compound & symmetry & system & theory & result \\
\hline
L12 U$_3$Si & - & - & GGA-PBE & net magnetic moment μ 0.00 μ_B/atom \\
TlAsS3 & Immm & (110) surface & r2SCAN+rVV10 & ionisation energy I at the semilocal level 6.11 eV; electron affinity χ from a semilocal functional 4.88 eV \\
SrLaH5 & Cc & element: H, temperature: 600, vacancies: 2 & PET-MAD corrected by r2SCAN, by classical dynamics & base-10 logarithm of the hydrogen tracer diffusivity D* (or its upper bound) at 600 K and 2% vacancies on the H sublattice, by MD using a DFT-corrected machine-learning potential -5.10 cm²/s; log σ$_{ion}$ (or upper bound) for H at T = 600 K and 2% H-site vacancy concentration 0.38 log₁₀ of S/cm; H diffusion activation energy E$_a$ (2% of H sites vacant, MD with a DFT-corrected MLIP) 0.26 eV \\
LuOs$_3$B$_2$ & P6/mmm, hexagonal & - & r²SCAN & formation enthalpy -0.37 eV atom⁻¹ \\
Pr2MgNi2 & P4/mbm & (100) surface, no spin & r²SCAN & workfunction 3.23 eV \\
Dy$_4$Te$_3$S$_4$ & C2/m, monoclinic & - & r²SCAN & mass density 6.33 g/cm^3; energy above the convex hull of competing phases -1 meV atom⁻¹ \\
CaCo$_2$O$_4$ & Pmmn, orthorhombic & - & r²SCAN & theoretical direct band gap 1.84 eV \\
chalcopyrite-type ZnSiP$_2$ & - & - & r2SCAN+rVV10 & net magnetic moment μ 0.00 μ_B/atom \\